Computed values

According to r2SCAN meta-GGA, In4Zn (I4/mmm) has a plasma energy ħω_p of 9.82 eV, a √⟨v_F²⟩ of 15.3 ×10⁵ m/s, a ρ·λ of 8.09 ×10⁻¹⁶ Ω m², a ħω_p,min of 9.57 eV, a highest plasma frequency ωp in any direction of 9.94 eV and a ρλ along the most favorable axis of 7.84 ×10⁻¹⁶ Ω m². According to r2SCAN meta-GGA, CrMnP (P-62m) has a second-order elastic constant C11 of 163 GPa, a second-order elastic constant C12 of 36.1 GPa, a second-order elastic constant C13 of 40.3 GPa, a second-order elastic constant C33 of 152 GPa and a second-order elastic constant C44 of 56.4 GPa. At the r2SCAN meta-GGA level, TaNbRhAu (P4mm) shows a perceptual lightness L* of 79, a redness (a*) of -2, a b* value of -1 and a CIELAB chroma C* of 3. According to r2SCAN meta-GGA, La2O2Sb (I4/mmm) (remark: metallic, and in good metals electrons carry most of the heat) has a B/G of 2.08, a compressional wave velocity of 4.21 km s⁻¹, a transverse sound velocity of 2.28 km s⁻¹, a mean sound velocity vm of 2.55 km s⁻¹, a θ_Debye of 266 K and a κL,min of 0.60 W m⁻¹ K⁻¹. At the r2SCAN meta-GGA level, Cs2CdF5 (P4/mmm) shows a local magnetic moment on Cd of 0.22 Bohr magnetons. According to r2SCAN meta-GGA, CaO2 (I4/mmm) has a bulk modulus −V(∂P/∂V) of 72.8 GPa. According to r2SCAN meta-GGA, Ac2LuO7Sb (Imma) has a 5d-projected electron count per Lu site in the occupied bands of 1.1, an occupied Lu 5d band centre relative to the VBM of -2.42 eV, a 4f-projected electron count per Lu site in the occupied bands of 14, an occupied Lu 4f band centre relative to the VBM of -1.72 eV, a 6d-projected electron count per Ac site in the occupied bands of 1.0 and an occupied Ac 6d band centre relative to the VBM of -2.60 eV. At the r2SCAN meta-GGA level, LaO3Pd (R-3c) shows a 2p-projected electron count per O site in the occupied bands of 4.8 and a normalized first moment of the occupied O 2p projected density of states about EF of -3.95 eV. At the r2SCAN meta-GGA level, Ni2PdGa3 (P4/mmm) (remark: metallic, and in good metals electrons carry most of the heat) shows a B/G of 3.83, a compressional wave velocity of 4.96 km s⁻¹, a transverse sound velocity of 2.18 km s⁻¹, a mean sound velocity vm of 2.47 km s⁻¹, a θ_Debye of 314 K and a κL,min of 0.95 W m⁻¹ K⁻¹. According to r2SCAN meta-GGA, Pt4SiB (C2/m) has a minimum Pt–B interatomic distance of 2.23 Å and a minimum Pt–Si interatomic distance of 2.42 Å. According to HSE06 hybrid DFT, Ac2HfN2O2 (I4/mmm) has a calculated smallest direct gap of 2.17 eV, a calculated band gap with SOC of 1.97 eV and a calculated minimum vertical band gap in the presence of SOC of 1.97 eV. According to r2SCAN meta-GGA, Co3Ru (P-6m2) has a spectral extent of optical hyperbolicity of 0.00 eV and an absorptive part ε2 of the interband dielectric function averaged from 800 to 2500 nm of 76. At the r²SCAN+U+rVV10 level, Br2ClMn (Pnna) shows an average QTAIM charge of Mn of 1.47 e, an average QTAIM charge of Br of -0.43 e and an average QTAIM charge of Cl of -0.62 e. At the r2SCAN meta-GGA level, Ba2ScTaS6 (P21/c) shows a Sc quadrupolar coupling constant CQ (absolute value) of 0.930 MHz, a highest ν_NQR(Sc) of 0.188 MHz, an electric field gradient Vzz at Ta of 1.26 ×10²¹ V/m², a ηQ(Ta) of 0.54, a Ta quadrupolar coupling constant CQ (absolute value) of 96.7 MHz and a highest ν_NQR(Ta) of 20.1 MHz. According to r²SCAN+rVV10 shifted to the HSE06 gap, C14H13N5O2S (P-1) has an index of refraction at 589 nm along a principal axis tilted 32° from a of 1.58, an index of refraction at 589 nm along a principal axis tilted 31° from b of 2.24 and a refractive index (589 nm, 48° from c) of 2.34. At the HSE06 hybrid DFT level, C22H16O (P-1) shows a calculated VBM–CBM gap of 2.7 eV.